compound  symmetry  system  functional  magnetic moment [μ_B/atom]
rhombohedral MoSn₃S₈  R-3m, no. 166  biaxial ε_∥ = -3.6%, (11-20) plane  r2SCAN+rVV10  0.2